Relaxed structures from a DFT study of these cases:
- (cyclopentadienyl)indium adsorbed on a full inhibitor layer of butanethiol (bound by BuSH → C4H9S* + ½ H2; 5.6 per nm²) on bare TiN(100)
- the reaction [C4H9S]* + InCp → C5H5* + [C4H9S]In (InCp = (cyclopentadienyl)indium) at a full inhibitor layer of butanethiol (bound by BuSH → C4H9S* + ½ H2; 5.6 per nm²) on bare TiN(100)
- (cyclopentadienyl)indium adsorbed on a full inhibitor layer of butanethiol (bound by BuSH → C4H9S* + ½ H2; 5.6 per nm²), less one molecule per cell, on bare TiN(100)
- the reaction [C4H9S]* + InCp → C5H5* + [C4H9S]In (InCp = (cyclopentadienyl)indium) at a full inhibitor layer of butanethiol (bound by BuSH → C4H9S* + ½ H2; 5.6 per nm²), less one molecule per cell, on bare TiN(100)

They can include metastable forms and reference structures, such as a clean host or a free molecule. Learned potentials proposed many of the starting structures, and made any amorphous part.

A slab (C45H95InN80S10Ti80), relaxed in r2SCAN+rVV10 with the first 80 atoms held:
311
Lattice="13.3585 0 0 0 13.3585 0 0 0 32.5" pbc="T T F"
N 0 0 6
N 6.679 0 6
Ti 4.676 0.668 6
Ti 11.355 0.668 6
N 2.672 1.336 6
N 9.351 1.336 6
Ti 0.668 2.004 6
Ti 7.347 2.004 6
N 5.343 2.672 6
N 12.023 2.672 6
Ti 3.34 3.34 6
Ti 10.019 3.34 6
N 1.336 4.008 6
N 8.015 4.008 6
Ti 6.011 4.676 6
Ti 12.691 4.676 6
N 4.008 5.343 6
N 10.687 5.343 6
Ti 2.004 6.011 6
Ti 8.683 6.011 6
N 0 6.679 6
N 6.679 6.679 6
Ti 4.676 7.347 6
Ti 11.355 7.347 6
N 2.672 8.015 6
N 9.351 8.015 6
Ti 0.668 8.683 6
Ti 7.347 8.683 6
N 5.343 9.351 6
N 12.023 9.351 6
Ti 3.34 10.019 6
Ti 10.019 10.019 6
N 1.336 10.687 6
N 8.015 10.687 6
Ti 6.011 11.355 6
Ti 12.691 11.355 6
N 4.008 12.023 6
N 10.687 12.023 6
Ti 2.004 12.691 6
Ti 8.683 12.691 6
Ti 0 0 8.112
Ti 6.679 0 8.112
N 4.676 0.668 8.112
N 11.355 0.668 8.112
Ti 2.672 1.336 8.112
Ti 9.351 1.336 8.112
N 0.668 2.004 8.112
N 7.347 2.004 8.112
Ti 5.343 2.672 8.112
Ti 12.023 2.672 8.112
N 3.34 3.34 8.112
N 10.019 3.34 8.112
Ti 1.336 4.008 8.112
Ti 8.015 4.008 8.112
N 6.011 4.676 8.112
N 12.691 4.676 8.112
Ti 4.008 5.343 8.112
Ti 10.687 5.343 8.112
N 2.004 6.011 8.112
N 8.683 6.011 8.112
Ti 0 6.679 8.112
Ti 6.679 6.679 8.112
N 4.676 7.347 8.112
N 11.355 7.347 8.112
Ti 2.672 8.015 8.112
Ti 9.351 8.015 8.112
N 0.668 8.683 8.112
N 7.347 8.683 8.112
Ti 5.343 9.351 8.112
Ti 12.023 9.351 8.112
N 3.34 10.019 8.112
N 10.019 10.019 8.112
Ti 1.336 10.687 8.112
Ti 8.015 10.687 8.112
N 6.011 11.355 8.112
N 12.691 11.355 8.112
Ti 4.008 12.023 8.112
Ti 10.687 12.023 8.112
N 2.004 12.691 8.112
N 8.683 12.691 8.112
Ti 4.662 0.661 10.236
Ti 11.367 0.674 10.224
Ti 0.654 1.997 10.236
Ti 7.359 2.009 10.224
Ti 3.352 3.345 10.224
Ti 10.005 3.332 10.236
Ti 5.998 4.668 10.236
Ti 12.703 4.681 10.224
Ti 1.99 6.004 10.236
Ti 8.695 6.017 10.224
Ti 11.341 7.34 10.236
Ti 4.688 7.353 10.224
Ti 0.68 8.689 10.224
Ti 7.334 8.676 10.236
Ti 3.326 10.012 10.236
Ti 10.031 10.025 10.224
Ti 12.677 11.347 10.236
Ti 6.024 11.361 10.224
Ti 2.016 12.697 10.224
Ti 8.67 12.683 10.236
N 6.673 0.009 10.266
N 2.665 1.344 10.266
N 9.355 1.326 10.269
N 5.347 2.661 10.269
N 12.016 2.68 10.266
N 1.34 3.997 10.269
N 8.009 4.016 10.266
N 10.691 5.333 10.268
N 4.001 5.352 10.266
N 6.683 6.669 10.268
N 13.352 6.688 10.266
N 2.676 8.005 10.269
N 9.345 8.024 10.266
N 12.027 9.341 10.269
N 5.337 9.36 10.266
N 1.33 10.695 10.266
N 8.019 10.677 10.268
N 4.012 12.012 10.268
N 10.681 12.031 10.266
N 0.004 13.348 10.268
N 4.608 0.636 12.293
N 11.413 0.698 12.257
N 0.6 1.972 12.292
N 7.406 2.034 12.257
N 9.951 3.308 12.292
N 3.399 3.369 12.258
N 5.943 4.643 12.293
N 12.75 4.705 12.258
N 1.936 5.979 12.293
N 8.742 6.042 12.257
N 11.287 7.315 12.293
N 4.735 7.377 12.257
N 0.727 8.713 12.257
N 7.28 8.651 12.293
N 3.272 9.987 12.293
N 10.078 10.049 12.258
N 12.623 11.323 12.293
N 6.071 11.385 12.256
N 2.063 12.721 12.257
N 8.616 12.659 12.294
Ti 6.672 0.022 12.374
Ti 9.366 1.313 12.37
Ti 2.663 1.358 12.374
Ti 5.358 2.648 12.37
Ti 12.014 2.695 12.373
Ti 1.35 3.985 12.37
Ti 8.007 4.031 12.373
Ti 10.701 5.321 12.37
Ti 4 5.366 12.373
Ti 6.694 6.657 12.37
Ti 13.35 6.702 12.373
Ti 2.687 7.993 12.37
Ti 9.343 8.038 12.374
Ti 12.037 9.328 12.37
Ti 5.336 9.374 12.373
Ti 1.328 10.71 12.373
Ti 8.03 10.664 12.37
Ti 4.022 12 12.37
Ti 10.679 12.045 12.374
Ti 0.015 13.336 12.37
S 10.277 0.079 14.516
S 6.268 1.411 14.512
S 2.253 2.749 14.514
S 11.602 4.089 14.512
S 7.6 5.425 14.511
S 3.596 6.758 14.511
S 12.946 8.094 14.514
S 8.938 9.43 14.514
S 4.933 10.767 14.512
S 0.924 12.103 14.512
H 4.087 0.595 15.155
H 0.069 1.934 15.152
H 9.417 3.275 15.15
H 5.418 4.611 15.158
H 1.415 5.946 15.159
H 10.764 7.282 15.162
H 6.755 8.618 15.161
H 2.752 9.954 15.157
H 12.1 11.296 15.165
H 8.098 12.622 15.169
C 5.04 0.743 15.676
C 1.02 2.082 15.675
C 10.37 3.421 15.672
C 6.373 4.755 15.676
C 2.37 6.088 15.676
C 11.719 7.425 15.679
C 7.71 8.761 15.679
C 3.706 10.097 15.676
C 13.058 11.434 15.679
C 9.055 12.767 15.685
H 1.377 1.097 15.982
H 10.726 2.434 15.975
H 6.729 3.766 15.975
H 2.726 5.1 15.975
H 12.074 6.436 15.978
H 8.066 7.773 15.979
H 4.062 9.109 15.974
H 0.054 10.444 15.975
H 9.413 11.779 15.983
H 5.397 13.115 15.981
H 4.455 2.617 16.538
H 0.429 3.957 16.531
H 9.769 5.288 16.544
H 8.472 1.278 16.562
H 5.785 6.622 16.554
H 1.786 7.957 16.553
H 11.135 9.294 16.556
H 7.123 10.63 16.556
H 3.116 11.964 16.557
H 12.476 13.3 16.566
C 8.89 0.321 16.891
C 4.867 1.661 16.875
C 0.847 3.005 16.872
C 10.199 4.337 16.874
C 6.207 5.667 16.882
C 2.207 7.002 16.881
C 11.555 8.338 16.884
C 7.544 9.674 16.884
C 3.538 11.008 16.882
C 12.902 12.345 16.888
H 9.879 0.535 17.314
H 5.853 1.875 17.306
H 1.833 3.225 17.298
H 11.187 4.564 17.292
H 7.195 5.885 17.303
H 3.196 7.219 17.301
H 12.545 8.555 17.304
H 8.533 9.892 17.306
H 4.525 11.226 17.307
H 0.536 12.564 17.3
H 2.985 0.845 17.52
H 12.334 2.172 17.528
H 8.335 3.5 17.549
H 4.335 4.839 17.543
H 0.336 6.177 17.545
H 5.672 8.849 17.548
H 1.666 10.175 17.533
H 7.015 12.856 17.548
H 9.684 7.514 17.55
H 11.032 11.532 17.576
C 3.97 1.061 17.952
C 13.316 2.407 17.955
C 9.327 3.72 17.962
C 5.326 5.051 17.962
C 1.327 6.389 17.964
C 10.675 7.726 17.967
C 6.663 9.061 17.966
C 2.655 10.387 17.957
C 12.033 11.727 17.977
C 8.005 13.068 17.97
H 3.072 9.416 18.246
H 4.379 0.094 18.264
H 0.382 1.453 18.286
H 9.751 2.754 18.256
H 5.741 4.081 18.255
H 1.742 5.419 18.257
H 11.091 6.757 18.262
H 7.079 8.092 18.261
H 12.444 10.75 18.252
H 8.42 12.099 18.268
H 7.43 1.567 18.943
H 3.406 2.936 18.895
H 12.74 4.296 18.863
H 8.755 5.577 18.938
H 4.757 6.905 18.945
H 0.761 8.245 18.943
H 10.111 9.585 18.943
H 6.098 10.92 18.943
H 11.512 0.221 18.99
H 2.084 12.237 18.955
C 7.859 0.595 19.201
C 3.81 1.958 19.171
C 13.15 3.327 19.157
C 9.186 4.605 19.193
C 5.183 5.93 19.197
C 1.186 7.271 19.197
C 10.536 8.611 19.199
C 6.522 9.945 19.198
C 2.505 11.258 19.197
C 11.931 12.597 19.223
H 0.754 3.506 19.643
H 8.83 0.779 19.668
H 4.773 2.129 19.662
H 10.159 4.791 19.655
H 6.154 6.109 19.666
H 2.158 7.449 19.664
H 11.509 8.79 19.664
H 7.495 10.124 19.665
H 3.472 11.432 19.677
H 12.92 12.758 19.662
H 7.21 0.132 19.948
H 3.138 1.514 19.908
H 12.478 2.893 19.902
H 8.542 4.14 19.943
H 4.534 5.462 19.941
H 0.537 6.807 19.944
H 9.888 8.149 19.948
H 5.873 9.483 19.946
H 1.848 10.783 19.93
H 11.297 12.133 19.982
H 0.079 1.058 21.384
C 1.058 1.162 21.83
H 1.837 12.431 21.818
C 1.984 0.115 22.06
H 1.204 3.355 22.203
C 1.651 2.373 22.262
C 3.149 0.68 22.633
C 2.943 2.075 22.757
H 4.048 0.145 22.901
H 3.656 2.791 23.138
In 1.267 0.956 24.422

A slab (C45H95InN80S10Ti80), relaxed in r2SCAN+rVV10 with the first 80 atoms held:
311
Lattice="13.3585 0 0 0 13.3585 0 0 0 32.5" pbc="T T F"
N 0 0 6
N 6.679 0 6
Ti 4.676 0.668 6
Ti 11.355 0.668 6
N 2.672 1.336 6
N 9.351 1.336 6
Ti 0.668 2.004 6
Ti 7.347 2.004 6
N 5.343 2.672 6
N 12.023 2.672 6
Ti 3.34 3.34 6
Ti 10.019 3.34 6
N 1.336 4.008 6
N 8.015 4.008 6
Ti 6.011 4.676 6
Ti 12.691 4.676 6
N 4.008 5.343 6
N 10.687 5.343 6
Ti 2.004 6.011 6
Ti 8.683 6.011 6
N 0 6.679 6
N 6.679 6.679 6
Ti 4.676 7.347 6
Ti 11.355 7.347 6
N 2.672 8.015 6
N 9.351 8.015 6
Ti 0.668 8.683 6
Ti 7.347 8.683 6
N 5.343 9.351 6
N 12.023 9.351 6
Ti 3.34 10.019 6
Ti 10.019 10.019 6
N 1.336 10.687 6
N 8.015 10.687 6
Ti 6.011 11.355 6
Ti 12.691 11.355 6
N 4.008 12.023 6
N 10.687 12.023 6
Ti 2.004 12.691 6
Ti 8.683 12.691 6
Ti 0 0 8.112
Ti 6.679 0 8.112
N 4.676 0.668 8.112
N 11.355 0.668 8.112
Ti 2.672 1.336 8.112
Ti 9.351 1.336 8.112
N 0.668 2.004 8.112
N 7.347 2.004 8.112
Ti 5.343 2.672 8.112
Ti 12.023 2.672 8.112
N 3.34 3.34 8.112
N 10.019 3.34 8.112
Ti 1.336 4.008 8.112
Ti 8.015 4.008 8.112
N 6.011 4.676 8.112
N 12.691 4.676 8.112
Ti 4.008 5.343 8.112
Ti 10.687 5.343 8.112
N 2.004 6.011 8.112
N 8.683 6.011 8.112
Ti 0 6.679 8.112
Ti 6.679 6.679 8.112
N 4.676 7.347 8.112
N 11.355 7.347 8.112
Ti 2.672 8.015 8.112
Ti 9.351 8.015 8.112
N 0.668 8.683 8.112
N 7.347 8.683 8.112
Ti 5.343 9.351 8.112
Ti 12.023 9.351 8.112
N 3.34 10.019 8.112
N 10.019 10.019 8.112
Ti 1.336 10.687 8.112
Ti 8.015 10.687 8.112
N 6.011 11.355 8.112
N 12.691 11.355 8.112
Ti 4.008 12.023 8.112
Ti 10.687 12.023 8.112
N 2.004 12.691 8.112
N 8.683 12.691 8.112
Ti 4.663 0.661 10.237
Ti 11.366 0.673 10.226
Ti 0.655 1.997 10.237
Ti 7.358 2.009 10.227
Ti 3.35 3.345 10.227
Ti 10.006 3.333 10.237
Ti 5.998 4.669 10.237
Ti 12.701 4.681 10.227
Ti 1.991 6.005 10.237
Ti 8.694 6.017 10.226
Ti 11.342 7.341 10.237
Ti 4.687 7.353 10.226
Ti 0.679 8.689 10.226
Ti 7.335 8.676 10.236
Ti 3.327 10.012 10.237
Ti 10.03 10.024 10.226
Ti 12.678 11.348 10.237
Ti 6.023 11.36 10.226
Ti 2.015 12.696 10.226
Ti 8.67 12.684 10.237
N 6.673 0.008 10.267
N 2.666 1.344 10.267
N 9.354 1.327 10.269
N 5.346 2.663 10.269
N 12.017 2.679 10.267
N 1.339 3.998 10.269
N 8.009 4.015 10.267
N 10.69 5.334 10.269
N 4.001 5.351 10.267
N 6.682 6.67 10.269
N 13.352 6.687 10.267
N 2.675 8.006 10.269
N 9.345 8.023 10.267
N 12.026 9.342 10.269
N 5.337 9.359 10.267
N 1.33 10.695 10.267
N 8.018 10.678 10.269
N 4.011 12.014 10.269
N 10.681 12.03 10.267
N 0.003 13.349 10.269
N 4.609 0.636 12.294
N 11.413 0.698 12.26
N 0.6 1.972 12.293
N 7.405 2.033 12.261
N 9.951 3.308 12.293
N 3.398 3.369 12.261
N 5.944 4.644 12.293
N 12.749 4.705 12.261
N 1.936 5.98 12.293
N 8.741 6.041 12.26
N 11.287 7.316 12.293
N 4.734 7.377 12.26
N 0.727 8.713 12.26
N 7.28 8.652 12.293
N 3.272 9.987 12.293
N 10.077 10.049 12.26
N 12.623 11.323 12.294
N 6.071 11.385 12.259
N 2.063 12.721 12.259
N 8.616 12.659 12.294
Ti 6.671 0.023 12.377
Ti 9.365 1.313 12.371
Ti 2.663 1.359 12.376
Ti 5.357 2.649 12.371
Ti 12.014 2.695 12.376
Ti 1.35 3.985 12.371
Ti 8.006 4.031 12.376
Ti 10.7 5.321 12.37
Ti 3.999 5.366 12.376
Ti 6.693 6.657 12.37
Ti 13.35 6.702 12.376
Ti 2.686 7.993 12.37
Ti 9.342 8.038 12.376
Ti 12.037 9.329 12.37
Ti 5.335 9.374 12.376
Ti 1.327 10.71 12.376
Ti 8.03 10.665 12.37
Ti 4.022 12.001 12.37
Ti 10.678 12.046 12.377
Ti 0.014 13.336 12.371
S 10.279 0.08 14.518
S 6.269 1.413 14.521
S 2.257 2.749 14.52
S 11.606 4.089 14.517
S 7.601 5.424 14.517
S 3.598 6.758 14.516
S 12.948 8.095 14.518
S 8.941 9.431 14.518
S 4.936 10.766 14.514
S 0.927 12.105 14.516
H 4.088 0.598 15.173
H 0.073 1.938 15.173
H 9.424 3.274 15.165
H 5.419 4.614 15.172
H 1.416 5.949 15.171
H 10.766 7.287 15.176
H 6.76 8.619 15.174
H 2.756 9.952 15.164
H 12.105 11.299 15.176
H 8.1 12.627 15.181
C 5.044 0.744 15.689
C 1.029 2.084 15.689
C 10.378 3.422 15.683
C 6.376 4.756 15.686
C 2.373 6.091 15.685
C 11.724 7.428 15.689
C 7.717 8.762 15.688
C 3.712 10.094 15.68
C 13.064 11.438 15.688
C 9.059 12.769 15.692
H 1.385 1.098 15.995
H 10.737 2.436 15.988
H 6.732 3.767 15.985
H 2.728 5.102 15.984
H 12.08 6.439 15.987
H 8.073 7.774 15.988
H 4.069 9.106 15.977
H 0.06 10.448 15.983
H 9.417 11.781 15.989
H 5.402 13.115 15.991
H 0.444 3.961 16.546
H 8.485 1.281 16.573
H 4.465 2.617 16.561
H 9.783 5.292 16.552
H 5.797 6.626 16.564
H 1.796 7.963 16.56
H 11.149 9.3 16.566
H 7.138 10.634 16.565
H 3.127 11.961 16.563
H 12.486 13.306 16.574
C 8.901 0.323 16.899
C 4.876 1.658 16.894
C 0.862 3.008 16.886
C 10.209 4.339 16.884
C 6.214 5.669 16.892
C 2.213 7.006 16.89
C 11.566 8.342 16.894
C 7.555 9.676 16.894
C 3.546 11.004 16.888
C 12.907 12.348 16.897
H 9.892 0.533 17.321
H 5.862 1.868 17.325
H 1.85 3.229 17.307
H 11.197 4.563 17.303
H 7.204 5.882 17.314
H 3.203 7.219 17.31
H 12.556 8.556 17.313
H 8.545 9.89 17.315
H 4.533 11.217 17.314
H 0.539 12.563 17.316
H 2.991 0.845 17.533
H 1.669 10.178 17.535
H 12.353 2.172 17.551
H 8.34 3.512 17.554
H 4.338 4.851 17.551
H 0.338 6.19 17.552
H 9.691 7.526 17.56
H 5.679 8.859 17.554
H 11.034 11.529 17.563
H 7.026 12.863 17.561
C 3.976 1.054 17.966
C 13.335 2.413 17.975
C 9.332 3.726 17.97
C 5.329 5.058 17.973
C 1.329 6.397 17.972
C 10.683 7.734 17.978
C 6.67 9.066 17.975
C 2.658 10.385 17.961
C 12.029 11.732 17.979
C 8.017 13.07 17.981
H 3.071 9.412 18.25
H 4.382 0.083 18.271
H 0.401 1.46 18.312
H 9.75 2.757 18.264
H 5.741 4.086 18.266
H 1.741 5.426 18.265
H 11.095 6.762 18.272
H 7.082 8.095 18.269
H 12.441 10.756 18.261
H 8.429 12.099 18.274
H 3.421 2.924 18.923
H 12.721 4.293 18.877
H 8.774 5.586 18.947
H 11.494 0.227 18.982
H 7.458 1.569 18.962
H 4.773 6.917 18.952
H 0.771 8.256 18.953
H 10.129 9.595 18.955
H 6.113 10.927 18.952
H 2.096 12.238 18.954
C 7.88 0.593 19.215
C 3.819 1.943 19.193
C 13.16 3.338 19.173
C 9.193 4.609 19.203
C 5.19 5.94 19.207
C 1.19 7.279 19.206
C 10.547 8.618 19.21
C 6.531 9.949 19.208
C 2.511 11.257 19.199
C 11.907 12.602 19.222
H 0.766 3.556 19.641
H 8.853 0.766 19.682
H 4.781 2.104 19.687
H 10.166 4.784 19.671
H 6.162 6.111 19.677
H 2.163 7.452 19.675
H 11.52 8.792 19.678
H 7.503 10.122 19.678
H 3.481 11.422 19.679
H 12.881 12.761 19.693
H 3.138 1.494 19.919
H 12.514 2.887 19.93
H 8.54 4.149 19.948
H 1.847 10.798 19.936
H 7.229 0.131 19.962
H 4.535 5.48 19.95
H 0.537 6.817 19.951
H 9.894 8.159 19.957
H 5.876 9.49 19.952
H 11.257 12.14 19.969
H 1.055 1.964 21.452
H 2.563 13.104 21.611
C 0.744 1.012 21.855
C 1.538 13.202 21.939
C 12.817 0.705 22.366
H 11.975 1.381 22.417
C 0.743 12.172 22.499
H 1.057 11.153 22.674
C 12.817 12.705 22.765
H 11.977 12.163 23.173
In 1.086 0.572 24.404

A slab (C45H95InN80S10Ti80), relaxed in r2SCAN+rVV10 with the first 80 atoms held:
311
Lattice="13.3585 0 0 0 13.3585 0 0 0 32.5" pbc="T T F"
N 0 0 6
N 6.679 0 6
Ti 4.676 0.668 6
Ti 11.355 0.668 6
N 2.672 1.336 6
N 9.351 1.336 6
Ti 0.668 2.004 6
Ti 7.347 2.004 6
N 5.343 2.672 6
N 12.023 2.672 6
Ti 3.34 3.34 6
Ti 10.019 3.34 6
N 1.336 4.008 6
N 8.015 4.008 6
Ti 6.011 4.676 6
Ti 12.691 4.676 6
N 4.008 5.343 6
N 10.687 5.343 6
Ti 2.004 6.011 6
Ti 8.683 6.011 6
N 0 6.679 6
N 6.679 6.679 6
Ti 4.676 7.347 6
Ti 11.355 7.347 6
N 2.672 8.015 6
N 9.351 8.015 6
Ti 0.668 8.683 6
Ti 7.347 8.683 6
N 5.343 9.351 6
N 12.023 9.351 6
Ti 3.34 10.019 6
Ti 10.019 10.019 6
N 1.336 10.687 6
N 8.015 10.687 6
Ti 6.011 11.355 6
Ti 12.691 11.355 6
N 4.008 12.023 6
N 10.687 12.023 6
Ti 2.004 12.691 6
Ti 8.683 12.691 6
Ti 0 0 8.112
Ti 6.679 0 8.112
N 4.676 0.668 8.112
N 11.355 0.668 8.112
Ti 2.672 1.336 8.112
Ti 9.351 1.336 8.112
N 0.668 2.004 8.112
N 7.347 2.004 8.112
Ti 5.343 2.672 8.112
Ti 12.023 2.672 8.112
N 3.34 3.34 8.112
N 10.019 3.34 8.112
Ti 1.336 4.008 8.112
Ti 8.015 4.008 8.112
N 6.011 4.676 8.112
N 12.691 4.676 8.112
Ti 4.008 5.343 8.112
Ti 10.687 5.343 8.112
N 2.004 6.011 8.112
N 8.683 6.011 8.112
Ti 0 6.679 8.112
Ti 6.679 6.679 8.112
N 4.676 7.347 8.112
N 11.355 7.347 8.112
Ti 2.672 8.015 8.112
Ti 9.351 8.015 8.112
N 0.668 8.683 8.112
N 7.347 8.683 8.112
Ti 5.343 9.351 8.112
Ti 12.023 9.351 8.112
N 3.34 10.019 8.112
N 10.019 10.019 8.112
Ti 1.336 10.687 8.112
Ti 8.015 10.687 8.112
N 6.011 11.355 8.112
N 12.691 11.355 8.112
Ti 4.008 12.023 8.112
Ti 10.687 12.023 8.112
N 2.004 12.691 8.112
N 8.683 12.691 8.112
Ti 11.374 0.645 10.236
Ti 4.674 0.66 10.23
Ti 0.658 1.957 10.2
Ti 7.331 2.016 10.224
Ti 10.005 3.327 10.248
Ti 3.344 3.365 10.226
N 1.33 4.008 10.247
Ti 5.992 4.671 10.233
Ti 12.687 4.698 10.215
N 10.684 5.33 10.226
Ti 2.002 6.026 10.222
Ti 8.701 6.01 10.233
Ti 11.362 7.33 10.231
Ti 4.677 7.354 10.246
Ti 0.664 8.688 10.242
Ti 7.344 8.667 10.239
Ti 3.349 10.009 10.232
Ti 10.026 10.016 10.237
N 8.02 10.679 10.248
Ti 6.013 11.338 10.233
Ti 12.709 11.394 10.223
N 10.692 12.016 10.245
Ti 1.966 12.706 10.246
Ti 8.694 12.695 10.219
N 13.353 13.355 10.22
N 2.678 1.341 10.276
N 9.347 1.332 10.283
N 5.328 2.667 10.268
N 12.018 2.67 10.263
N 8.009 4.011 10.264
N 4.002 5.355 10.253
N 0.003 6.687 10.26
N 6.68 6.672 10.263
N 2.671 8.019 10.258
N 9.356 8.013 10.259
N 5.347 9.346 10.268
N 12.027 9.356 10.253
N 1.34 10.688 10.255
N 3.999 12.019 10.266
N 6.684 13.353 10.255
N 0.667 1.983 12.195
Ti 1.311 4.046 12.239
N 4.714 0.585 12.253
N 11.386 0.685 12.296
N 7.312 2.059 12.27
Ti 12.038 2.628 12.302
N 3.301 3.408 12.265
N 5.974 4.659 12.287
N 12.698 4.659 12.319
Ti 10.734 5.316 12.276
N 1.988 6.006 12.279
N 8.69 6.02 12.284
Ti 6.687 6.665 12.293
N 11.381 7.342 12.333
N 4.688 7.367 12.343
Ti 2.66 8.016 12.28
N 0.661 8.717 12.349
Ti 12.018 9.331 12.253
N 3.335 10.006 12.299
Ti 8.019 10.673 12.251
N 12.705 11.344 12.28
N 6.022 11.367 12.34
Ti 4.037 11.99 12.28
N 8.719 12.63 12.257
N 1.958 12.765 12.296
Ti 6.692 0.008 12.372
Ti 9.286 1.335 12.365
Ti 2.639 1.351 12.41
Ti 5.304 2.652 12.365
N 10.005 3.303 12.375
Ti 7.993 4.01 12.383
Ti 9.348 8.02 12.394
N 7.361 8.663 12.354
N 10.028 10.029 12.356
Ti 1.317 10.722 12.385
Ti 10.707 12.021 12.363
Ti 4 5.349 12.523
Ti 13.353 6.697 12.516
Ti 5.351 9.348 12.514
Ti 13.314 0.01 12.943
S 7.652 0.777 14.525
S 3.892 2.093 14.467
S 0.315 1.783 14.635
S 1.638 11.594 14.627
S 11.313 12.712 14.636
S 7.798 4.939 14.768
S 4.133 5.916 14.806
S 0.671 6.586 14.814
S 9.966 7.926 14.838
S 5.513 10.024 14.836
In 10.362 5.246 15.017
H 4.959 0 15.083
H 8.638 12.028 15.154
H 12.078 10.562 15.443
C 4.274 0.703 15.571
C 7.913 12.707 15.618
H 3.327 0.179 15.734
H 1.959 9.48 15.723
H 6.962 12.17 15.689
C 11.409 11.337 15.829
H 10.402 2.18 15.855
H 10.411 10.889 15.873
H 6.035 3.938 16.012
H 2.328 4.847 15.968
H 5.65 7.895 15.974
H 12.931 8.356 16.049
C 1.52 10.434 16.031
H 3.81 3.902 16.067
H 12.337 4.057 16.11
C 3.405 4.91 16.141
H 7.93 7.682 16.113
H 7.559 3.048 16.215
C 7.108 4.042 16.191
C 13.096 7.29 16.219
C 8.838 8.282 16.224
H 4.078 8.628 16.186
C 5.15 8.842 16.189
H 8.552 9.337 16.183
H 12.109 6.83 16.275
H 0.475 10.25 16.286
H 0.581 0.235 16.375
C 0.208 1.26 16.371
H 12.523 1.258 16.689
H 5.85 1.606 16.721
C 10.557 2.846 16.696
C 11.414 4.027 16.69
H 2.068 2.233 16.798
H 9.387 0.233 16.892
C 4.846 1.208 16.89
H 3.3 11.213 16.919
C 8.385 13.166 16.987
H 12.885 12.168 17.14
H 4.237 2.044 17.25
C 2.258 11.048 17.208
C 11.846 11.838 17.198
H 7.736 0.621 17.33
C 1.084 2.128 17.265
H 0.662 3.137 17.332
H 6.951 5.812 17.396
H 1.836 12.043 17.4
C 7.403 4.815 17.465
H 8.486 4.964 17.55
C 3.718 5.52 17.494
H 3.312 6.534 17.549
H 9.853 6.874 17.489
C 0.502 7.021 17.508
H 1.488 7.492 17.452
C 9.596 7.942 17.5
H 10.549 8.477 17.49
C 5.595 9.397 17.536
H 6.662 9.634 17.491
H 11.266 12.728 17.462
H 4.801 5.623 17.605
H 0.682 5.943 17.575
H 8.982 11.218 17.647
H 5.478 12.645 17.622
H 5.081 10.344 17.737
H 12.255 9.893 17.947
C 4.868 0.13 17.964
C 10.014 2.724 17.954
C 11.368 4.554 18.034
C 8.38 12.051 18.022
H 7.363 11.66 18.132
H 3.855 13.101 18.089
H 9.317 1.965 18.276
H 2.71 9.278 18.339
C 11.737 10.791 18.292
H 11.957 5.378 18.397
H 10.695 10.494 18.434
H 3.529 3.652 18.54
H 5.881 7.489 18.481
C 2.179 10.223 18.483
H 1.608 0.509 18.579
H 5.842 3.903 18.645
H 2.076 4.618 18.554
C 3.165 4.681 18.641
C 1.233 1.536 18.667
C 6.916 4.102 18.72
H 12.077 7.219 18.704
H 4.287 8.14 18.703
C 5.343 8.421 18.684
H 1.137 9.957 18.673
H 7.404 3.124 18.776
C 10.52 3.774 18.781
C 13.132 7.492 18.764
H 7.92 7.668 18.802
C 8.848 8.245 18.786
H 13.146 8.58 18.808
H 8.556 9.3 18.799
H 12.508 0.987 18.989
H 6.379 1.064 19.212
H 2.007 2.093 19.206
C 5.375 0.645 19.302
H 9.882 12.974 19.285
C 8.9 12.506 19.378
C 13.304 1.551 19.481
H 3.772 11.259 19.531
H 13.327 11.66 19.485
H 12.937 2.572 19.604
C 12.321 11.257 19.619
H 4.724 1.439 19.682
C 2.735 10.961 19.693
H 10.285 3.915 19.828
H 8.229 13.242 19.826
H 2.166 11.874 19.89
C 7.223 4.898 19.981
C 3.546 5.221 20.012
H 0.42 5.859 20.044
H 6.719 5.868 19.971
H 9.995 6.881 20.02
C 0.379 6.951 20.049
C 9.667 7.924 20.029
H 8.295 5.09 20.06
H 3.258 6.268 20.116
H 10.56 8.552 20.085
C 5.741 8.963 20.051
H 6.794 9.245 20.081
H 8.991 11.672 20.079
H 11.714 12.047 20.062
H 5.409 13.211 20.054
H 4.623 5.163 20.172
H 1.398 7.32 20.181
H 5.159 9.847 20.31
H 12.38 10.439 20.342
H 0.098 1.118 20.472
H 2.697 10.344 20.593
H 3.058 4.661 20.813
H 5.574 8.217 20.833
H 6.907 4.366 20.881
H 13.157 7.261 20.92
H 9.086 8.084 20.94
